Simulation summary

[rev-vdW-DF2] single Ir atom adsorbed on Ir(111) with 7.8 preadsorbed O atoms per nm², cell cross-section 1.03 nm^2: d_min(Ir_ads-Ir_surf) = 2.56 angstrom